First-principles data

formula	space group	theory	energy above the convex hull [meV/atom]	E_coh per atom [eV per atom]	crystallographic density D_x [g/cm^3]
C9H5FN2O3	P21/c	r2SCAN+rVV10	523	5.12	1.71